DFT results

| crystal | case | theory | remark | enthalpy minus the summed enthalpies of the isolated reactants, all at 298 K [kJ mol⁻¹] |
|---|---|---|---|---|
| an intermediate of the gas-phase silylation Rh(CH2CHCH2)(CO)2 + Si2H6 → Rh(SiH3)(CO)2 + SiH3CH2CHCH2 | singlet, whose only reacting bonds are the old Rh-C and the new Rh-Si | r2SCAN-D4//ωB97X-D3(BJ) | not checked against measurements | -60.9 |
| the reactant complex of the gas-phase reaction Si(CH3)2(N(CH3)2)2 + SiF(OH)(OSiH3)2 → Si(CH3)2(N(CH3)2)(OSiF(OSiH3)2) + HN(CH3)2 | singlet; second reactant: a molecular model of a silanol beside a fluoride; surface modeled: silica | PBE0-D3(BJ)//ωB97X-D3(BJ) | not checked against measurements | -54.1 |
| pre-reactive complex for the silylation reaction MoCl4 + SiH4 → Mo(SiH3)Cl3 + HCl in the gas phase | total spin 1 | PBE0-D3(BJ)//ωB97X-D3(BJ) | not checked against measurements | -11.0 |
| reactant adduct in the vapor-phase ligand-exchange step RhF6 + AlH(CH3)2 → RhHF5 + Al(CH3)2F | quartet state | ωB97M-V//ωB97X-D3(BJ) | not checked against measurements | -385.3 |
| product complex of the gas-phase protolysis ScCp3 + HI → ScCp2I + CpH | S = 0 | ωB97M-V//ωB97X-D3(BJ) | not checked against measurements | -136.3 |
| reactant complex of the gas-phase ligand exchange Ni(tmeda)Cl2 + Si2H6 → NiH(tmeda)Cl + SiH3SiH2Cl | triplet; tmeda: tetramethylethylenediamine | PBE0-D3(BJ)//ωB97X-D3(BJ) (ωB97X-V for some structures) | not checked against measurements | -22.2 |
| intermediate species in the vapor-phase ligand exchange of ZnCl2 with AlH(CH3)2 producing ZnHCl and Al(CH3)2Cl | singlet spin state, old bonds retained alongside the new | r2SCAN-D4//ωB97X-D3(BJ) | not checked against measurements | -141.4 |
| initial complex formed between WOF4 and SiCl2 in the gas phase en route to the insertion product WO(SiCl2F)F3 | S = 0 | ωB97M-V//ωB97X-D3(BJ) | not checked against measurements | -41.0 |
| intermediate species in the vapor-phase ligand exchange of Al(C2H5)3 with Al(CH3)3 producing Al(C2H5)2(CH3) and Al(C2H5)(CH3)2 | singlet spin state, old bonds retained alongside the new | r2SCAN-D4//ωB97X-D3(BJ) | not checked against measurements | -98.9 |
| reactant adduct in the vapor-phase ligand-exchange step NiCl2 + Si2H6 → NiHCl + SiH3SiH2Cl | total spin 1 | ωB97M-V//ωB97X-D3(BJ) | not checked against measurements | -35.9 |
| reactant adduct in the vapor-phase ligand-exchange step WO2Cl2 + AlI3 → WO2ClI + AlClI2 | S = 0 | r2SCAN-D4//ωB97X-D3(BJ) | not checked against measurements | -99.4 |
| the product complex of the gas-phase abstraction VCl4 + SiH3 → VCl3 + SiH3Cl | triplet | r2SCAN-D4//ωB97X-D3(BJ) | not checked against measurements | -183.2 |
| an intermediate of the gas-phase ligand exchange ZnCl2 + Al(CH3)3 → Zn(CH3)Cl + Al(CH3)2Cl | singlet, with both the old and the new bonds | PBE0-D3(BJ)//ωB97X-D3(BJ) | not checked against measurements | -100.0 |
| reactant-side complex in the gas-phase protolytic ligand exchange IrF6 + (CH3)3CNH2 → Ir((CH3)3CNH)F5 + HF | quartet state | PW6B95-D3(BJ)//ωB97X-D3(BJ) | not checked against measurements; strong spin-orbit coupling is left out | -110.1 |
| the reactant complex of the gas-phase insertion Al(CH3CH(CH3)O)(CH3)2 + SiCl2 → Al(CH3CH(CH3)O)(SiCl2CH3)(CH3) | singlet | r2SCAN-D4//ωB97X-D3(BJ) | not checked against measurements | -70.4 |
| the reactant complex of the gas-phase reaction Hf(CH3O)3Cp + Si(OH)(CH3)(OSiH3)2 → Hf(OSi(CH3)(OSiH3)2)(CH3O)3 + CpH | singlet; second reactant: a molecular model of a silanol beside a methyl; surface modeled: a low-k organosilicate | PW6B95-D3(BJ)//ωB97X-D3(BJ) | not checked against measurements | -62.6 |
| reactant complex of the gas-phase oxidative addition MoCp2 + SiH2Cl2 → Mo(SiH2Cl)Cp2Cl | total spin 1 | ωB97M-V//ωB97X-D3(BJ) | not checked against measurements | -15.1 |
| reactant adduct in the vapor-phase ligand-exchange step Ni(CH2CHCH2)2 + Al(CH3)3 → Ni(CH2CHCH2)(CH3) + Al(CH2CHCH2)(CH3)2 | S = 0 | PW6B95-D3(BJ)//ωB97X-D3(BJ) | not checked against measurements | -28.6 |
| an intermediate of the gas-phase ligand exchange Pt(MeCp)(CH3)3 + AlH3 → PtH(MeCp)(CH3)2 + AlH2(CH3) | singlet, with both the old and the new bonds | r2SCAN-D4//ωB97X-D3(BJ) | not checked against measurements | -53.9 |
| entrance-channel complex of the gas-phase IrF6 + N2H4 → Ir(NH2NH)F5 + HF protolysis | quartet state | PBE0-D3(BJ)//ωB97X-D3(BJ) | not checked against measurements; strong spin-orbit coupling is left out | -202.4 |
| product complex of the gas-phase reaction MoH2Cp2 + Si(NH2)4 → MoH(NH2)Cp2 + SiH(NH2)3 | singlet; second reactant: a molecular model of an amino group; surface modeled: silicon nitride | ωB97M-V//ωB97X-D3(BJ) | not checked against measurements | 112.7 |
| intermediate species in the vapor-phase ligand exchange of IrCl3 with Al(CH3)3 producing Ir(CH3)Cl2 and Al(CH3)2Cl | triplet, with both the old and the new bonds, off the path | r2SCAN-D4//ωB97X-D3(BJ) | not checked against measurements; strong spin-orbit coupling is left out | -177.4 |
| reactant complex of the gas-phase abstraction Ir(EtCp)(chd) + H → Ir(cyclo[C(CHCH3)CHCHCHCH])(chd) + H2 | doublet; chd: 1,3-cyclohexadiene | PW6B95-D3(BJ)//ωB97X-D3(BJ) | not checked against measurements | -2.1 |
| exit-channel complex of the gas-phase WBr5 + CH3 → WBr4 + CH3Br abstraction | total spin 1 | r2SCAN-D4//ωB97X-D3(BJ) | not checked against measurements; strong spin-orbit coupling is left out | -116.8 |
| product complex of the gas-phase reaction MoCl5 + Si(OCH3)(OSiH3)3 → Mo(OSi(OSiH3)3)Cl4 + CH3Cl | doublet; second reactant: a molecular model of a methoxy group; surface modeled: silica | r2SCAN-D4//ωB97X-D3(BJ) | not checked against measurements | -87.6 |
| the product complex of the gas-phase ligand exchange Ir(acac)(cod) + AlH3 → IrH(cod) + AlH2(acac) | singlet; acac: acetylacetonate, cod: 1,5-cyclooctadiene | PBE0-D3(BJ)//ωB97X-D3(BJ) | not checked against measurements | -299.4 |
| encounter complex in the gas-phase addition reaction of VOCl3 with NH3 yielding V(NH2)(OH)Cl3 | S = 0 | ωB97M-V//ωB97X-D3(BJ) | not checked against measurements | -57.8 |
| post-reactive complex in the gas-phase reaction of WOF4 with HI to give WOF3I and HF | S = 0 | PW6B95-D3(BJ)//ωB97X-D3(BJ) | not checked against measurements | 2.0 |
| product-side complex on the gas-phase ligand-exchange pathway from Ta(CH3)3Cl2 + Al(CH3)3 to Ta(CH3)4Cl + Al(CH3)2Cl | S = 0 | PBE0-D3(BJ)//ωB97X-D3(BJ) | not checked against measurements | -62.2 |
| the product complex of the gas-phase ligand exchange Ti(CH3)Cl3 + Al(CH3)3 → Ti(CH3)2Cl2 + Al(CH3)2Cl | singlet | PBE0-D3(BJ)//ωB97X-D3(BJ) | not checked against measurements | -70.8 |
| product complex of the gas-phase reaction RuCp2 + Si(CH3)(OSiH3)3 → Ru(CH3)Cp + Si(OSiH3)3(cyclo[CHCHCHCHCH]) | singlet; second reactant: a molecular model of a methyl; surface modeled: a low-k organosilicate | ωB97M-V//ωB97X-D3(BJ) | not checked against measurements | 206.0 |
| reactant complex of the gas-phase reaction HfCpCl3 + cyclo[NHSiH2NHSiH2] → Hf(NHSiH2NHSiH2Cl)CpCl2 | singlet; second reactant: a molecular model of a silazane ring of two Si; surface modeled: silicon nitride | PBE0-D3(BJ)//ωB97X-D3(BJ) | not checked against measurements; a structure keeps a stray imaginary mode | -60.2 |